Computed values

BLYP+D3 predicts that Cd$_{4}$Se$_{3}$S (P$\bar{4}$3m, No. 215) has a calculated largest E$_{g}$ near the Fermi energy of 0.669 eV and a calculated gap between the highest occupied and lowest unoccupied levels of 0.669 eV.